| crystal | symmetry | system | theory | remark | substitution energy E_sub [eV] |
|---|---|---|---|---|---|
| Ta₃Al₂C | P4₁32 | S atom occupying a C lattice site, substitution level 1/4 | PET-MAD-S 1.6 (machine-learned potential) | - | 0.71 |
| ZrNi₃Ge₂ | P6₃/mmc | Hf atom occupying a Zr lattice site, substitution level 1/6 | GGA-PBEsol | - | 0.30 |
| Zr₂PS₂ | R3̄m | N atom occupying a S lattice site, substitution level 1/14 | MACE-MPA-0 (machine-learned potential) | doubtful: it includes the strain energy of another functional's geometry | 1.20 |
| NbW3S6Se2 | Imm2 | V substituting for W (next to 6 S), 1 in 6 | r²SCAN+D3(BJ) | - | -0.14 |
| ordered In₀.₄Ga₀.₄Al₀.₂As | I4̄m2 | Pb atom occupying an In lattice site, substitution level 1/6 | r²SCAN+rVV10 | - | 1.63 |
| Hf₂Nb₂In | I4/mmm | Zn atom occupying an In lattice site, substitution level 1/5 | GGA-PBEsol | - | 0.20 |
| HfZr2TiO8 | C2/m | H substituting for O (next to 1 Hf and 2 Zr), 1 in 24 | HSE | doubtful: it includes the strain energy of another functional's geometry | 5.02 |
| rock-salt InAs | Fm-3m | Mn substituting for In, 1 in 16 | r²SCAN | doubtful | -0.21 |